Simulation summary

According to WC, La2C (space group P-3m1) (on the lattice of Y2C) has a N(E) within ~0.2 eV of EF of 0.636 states/eV per atom and an average Fermi velocity of 3.093 10⁵ m/s.